First-principles data

(110) surface of aluminum, initially bare, with 8.9 oxygen atoms added per square nanometer, recoil ejection of Al from the surface, kick along the outward normal to Al, 2 Al-Al and 4 Al-O bonds to the surface, 0.49 Å below the highest atom, 0.90 nm² cell at 0 K, one trajectory at 15.51 eV recoil by r²SCAN molecular dynamics => atomic-sphere-projected spin magnetic moment of the aluminum at 46.45 fs into the trajectory 0.00 μ_B, atomic-sphere-projected spin magnetic moment of the aluminum at 55.45 fs into the trajectory 0.00 μ_B, atomic-sphere-projected spin magnetic moment of the aluminum at 67.5 fs into the trajectory 0.06 μ_B, atomic-sphere-projected spin magnetic moment of the aluminum at 80.78 fs into the trajectory 0.08 μ_B, atomic-sphere-projected spin magnetic moment of the aluminum at 92.54 fs into the trajectory 0.09 μ_B
monoclinic zirconium dioxide, Nb_Zr–C_O pair, charge -1, on the O site with 4 Zr at 2.15 to 2.27 Å, atom: O with 2 Zr at 2.02 to 2.04 Å and 1 Nb at 2.28 Å, 2.3 Å from the defect by HSE06 ΔSCF on r²SCAN geometries (remark: such values missed their lab check) => O 1s core-level shift relative to the same site in the perfect crystal -0.37 eV, O 1s XPS chemical shift vs. the mean of all oxygen sites in the defect-free crystal -0.62 eV
initially bare ZrN(100), after adsorbing 4.8 O per nm², removal of one surface atom as Zr(g), 0.84 nm² cell by RPBE//r²SCAN+rVV10 (remark: not checked against measurements; a rebuilt layer, which a real surface needn't reach; an upper bound) => E_rem, lowest value among the sites found, any ligands sourced from the surface 9.44 eV
F monomer on W(100) by PBEsol (remark: not checked against measurements) => adsorption energy relative to the free atom (negative = bound) -5.806 eV
α-aluminum oxide, C_O–C_O pair, charge -1, spin 1/2, about C1 symmetry, nucleus: Al with 5 O at 1.87 to 2.05 Å and 1 C at 1.92 Å, 2.76 Å from the atom with the most spin by DD-PBE0 on HSE06 geometries (remark: the isotropic part lacks core polarization) => isotropic ²⁷Al HFCC 172 MHz, b(²⁷Al) = (A∥ − A_iso)/2 8.86 MHz
hydroxylated anatase TiO2(001), with 4.7 terminal OH per nm², Ti atom (in Br2Ti; bonded to 2 Br, and to 2 O of the surface) of the adsorbed product of the step O-H* + O-TiBr3* → (O)2TiBr2* + HBr (earlier: TiBr4 binds at O-H and loses Br as HBr), coverage 0.78 per nm² by r²SCAN on r²SCAN+rVV10 geometries (remark: the real surface's full reconstruction is left out; the product may have lower forms) => ground-state QTAIM charge of Ti 2.07 e, net Bader charge of the core-ionized titanium atom, core-hole charge included 1.82 e, increase in the adsorbate's Bader electron population with the core hole (an overestimate of the charge transfer) 0.64
amorphous indium-zinc oxide (1:1 In:Zn), O vacancy holding one H (charge 0; as H on metal; the missing O was bonded to 3 In; nearest metals In at 2.0 Å, In at 2.3 Å, Zn at 2.8 Å, In at 2.8 Å and Zn at 3.2 Å) by LAK on r²SCAN geometries (remark: not checked against measurements; a learned potential made the glass; it may ionize in a larger cell; this form is never the stable one in HSE06) => rms EPR linewidth ΔB_rms (whole pattern, In, Ga and H hyperfine structure) 313.1 mT, rms width of the whole ESR spectrum from In, Ga and H hyperfine coupling with the dominant nucleus omitted 12.6 mT, unpaired-spin participation ratio relative to the cell size (about 160 atoms) 0.050
cubic ruthenium monosilicide [Pm-3m, No. 221], biaxial tension, εxx = εyy, σzz = 0, z ⊥ (100) by r2SCAN => elastic strain energy per atom under a biaxial strain of 0.8% 2.9 meV per atom, elastic strain energy per atom under a biaxial strain of 2% 17.8 meV per atom, elastic strain energy per atom under a biaxial strain of 4% 68.3 meV per atom, elastic strain energy per atom under a biaxial strain of 6% 146.7 meV per atom
interstitial H near the interface of SiO₂ on the polar faces of GaN, 4.8 Å into the GaN from interface 2, the N face, (000-1), of GaN against SiO2, bonded to 1 N at charge +1, bonded to 3 Ga at charge -1, Fermi level at the VBM of GaN, against H2 molecules by HISS (remark: one site in one model; not checked against measurements) => ΔEf, charge state +1 -1.05 eV, ΔEf, charge state 0 3.14 eV, ΔEf, charge state -1 5.51 eV
the reaction cyclo[CCCHCHCH]* → CCHCHCHC* on Ir(100) by rev-vdW-DF2 (remark: this method missed its lab check) => activation energy from the adsorbed reactant 0.94 eV
amorphous In-Ga-Zn oxide (In:Ga:Zn = 2:1:3), Zn atom (bonded to 4 O at 1.93 to 2.01 Å), defect-free, quenched sample 6 by HSE06 on r²SCAN geometries (remark: such values missed their lab check; a learned potential made the glass) => ⁶⁷Zn quadrupolar coupling constant C_Q 16.3 MHz
amorphous phase of Ti₇₂C₁₈N₁₀, melt-and-quench structure, atoms held fixed by LDA + Kubo-Greenwood on PBEsol geometries (remark: the same calculation in r2SCAN missed its lab check on glasses; a learned potential made the glass) => residual resistivity 189 micro-ohm cm
rhombohedral bismuth telluride, Znᵢ, best-case growth conditions for incorporation, μ_Zn = -0.62 eV with the elemental standard state as zero by r²SCAN+rVV10 with HSE06 band edges (remark: a lower state may be missing; not checked against measurements) => formation energy at the VBM for charge state +2 -0.20 eV, E_form (EF at midgap) 0.64 eV
amorphous In-Ga-Zn-O (In:Ga:Zn = 2:3:1), O atom (bonded to 1 Ga and 2 Zn; 2.96 Å from the defect) at interstitial H (charge +1; as a hydroxyl; nearest metals Ga at 2.4 Å, Ga at 2.5 Å, Ga at 2.6 Å, In at 2.8 Å and Zn at 2.8 Å) by r2SCAN (remark: not checked against measurements; a learned potential made the glass; without the cell's charged background, about 0.2 eV higher per unit of positive charge; with the core hole its sign may differ) => O 1s binding energy shift in the initial-state approximation, relative to the O mean in the pristine film -0.31 eV, defect-induced initial-state shift in the O 1s binding energy of the same atom 0.14 eV
initially bare Co(0001), after adsorbing 19.0 H per nm², removal of one surface atom as Co(g), 0.63 nm² cell by rev-vdW-DF2//r²SCAN+rVV10 (remark: not checked against measurements; an upper bound; its electronic state is in doubt) => E_rem, lowest value among the sites found, any ligands sourced from the surface 6.61 eV
diamond-cubic germanium, V_Ge–Bi_Ge pair, at the measured lattice, charge 0, spin 1/2, about Cs symmetry, nucleus: Bi with 3 Ge at 2.76 to 2.77 Å, part of the defect, 3.28 Å from the atom with the most spin by PBEsol on HSE06 geometries (remark: probably depends on the cell's size; sensitive to the k-mesh) => atomic spin population (Voronoi partitioning) 0.007 electrons
H adsorbed on clean Ru(10-10), coverage 6.5 nm⁻², 0.92 nm² slab cell by RPBE//r²SCAN+rVV10 (remark: its electronic state is in doubt; r2SCAN+rVV10 missed its lab check on level shifts; r2SCAN+rVV10's magnetism here may be an artefact) => surface work function 5.18 eV, work function change relative to the unmodified surface 0.62 eV
W–Cl bond cleavage (WCl* → W* + Cl*) on the I-covered (4.8 atoms/nm²) Si termination of tetragonal WSi₂(112), slab cell with a surface area of 1.24 nm² by optB88-vdW//rev-vdW-DF2 (remark: the same calculation in rev-vdW-DF2 missed its lab check on clean surfaces' barriers; the saddle has no imaginary mode on a rigid slab; the surface itself rearranges; the layer rearranges into a higher form than its reference, and a lower one may exist) => activation energy from the adsorbed reactant 0.41 eV, ΔΔE_TS (covered − clean, each vs. gas phase) -0.18 eV
gas-phase protolysis TaH3Cp2 + HBr → TaH3CpBr + CpH by ωB97X-D3(BJ) => distance between the Ta and C atoms of the reacting bond in the first reactant 2.38 Å, Mayer bond order in reactant 1 of the Ta–C bond involved in the reaction 2.00, Hirshfeld charge of Ta in the first reactant 0.25 e, R_H–Br (reacting bond in reactant 2) 1.42 Å, Mayer's bond order for the reacting hydrogen-bromine bond in the second-listed reactant 0.99
zinc-blende ZnS(110), with one H2S for each top Zn, a third of them split into SH and H, C atom (in C2H6S; bonded to 2 H, C and S) of reacted EtSH (bonded to the surface, from which H2S came loose), coverage 0.82 per nm² by PBEsol ΔSCF on r²SCAN+rVV10 geometries (remark: its lab check passed, but had no case like this; the surface is metastable, as it has a lower form; other products may be lower) => BE(C 1s) relative to E_vac of the surface prior to adsorption (single-line experimental calibration) 290.37 eV
Mg in place of one N atom 0.8 Å below the N-terminated ε-TaN(10-11) surface, Mg relaxes off the site by BEEF-vdW on rescaled rev-vdW-DF2 geometries (remark: the same calculation in rev-vdW-DF2 missed its lab check on pure metals; reference state: metastable, as a structure with a displaced host atom lies over 1 eV lower) => segregation energy E_seg with respect to the same type of site at a depth of 4.8 Å (negative if this site is favoured) -8.52 eV
hexagonal La2O3 [P-3m1], Hf on La's site next to Y on La's site, charge 0, spin 1/2, about C1 symmetry, nucleus: La with 7 O at 2.34 to 2.75 Å, 3.85 Å from the atom with the most spin by HSE06 (remark: the isotropic part lacks core polarization) => lanthanum-139 principal hyperfine constant closest to zero 19.8 MHz, lanthanum-139 principal hyperfine constant A2 (second largest in magnitude) 21.0 MHz, largest-magnitude principal value of the HFC tensor A(¹³⁹La) 21.1 MHz
beta-silicon nitride, Irᵢ, q = -3 by r2SCAN => q_Bader(Si) for one atom 2.3 Å from the defect center 2.93 e, 2-atom average QTAIM charge for the lower-valued of 2 kinds of Si site 2.4 Å from the defect centre 2.83 e, Bader charge on a single Si atom at 2.4 Å from the defect centre, the higher of 2 distinct values there 2.99 e, q_Bader(N) for one atom 2.6 Å from the defect center -2.28 e, q_Bader(N) for one atom 2.7 Å from the defect center -2.30 e, q_Bader(N) for one atom 2.8 Å from the defect center -2.27 e
InGaZnO₄ in the amorphous phase, O atom (neighbours Zn at 2.05 Å (which has 4 O), In at 2.08 Å (5 O), In at 2.12 Å (5 O), In at 2.23 Å (5 O); 4.55 Å from the defect) at an O vacancy holding one H (charge 0; as H on metal; the missing O was bonded to 1 In, 2 Ga and 1 Zn; nearest metals Ga at 1.8 Å, Zn at 2.1 Å, In at 2.3 Å, Ga at 2.4 Å and In at 3.3 Å) by LAK on r²SCAN geometries (remark: not checked against measurements; a learned potential made the glass; it may ionize in a larger cell; this form is never the stable one in HSE06) => Fermi contact coupling A_iso of ¹⁷O -97.0 MHz, smallest-magnitude principal component of the oxygen-17 hyperfine interaction -87.0 MHz, ¹⁷O hyperfine principal value (intermediate in magnitude) -88.0 MHz, largest-magnitude principal component of the oxygen-17 hyperfine interaction -117 MHz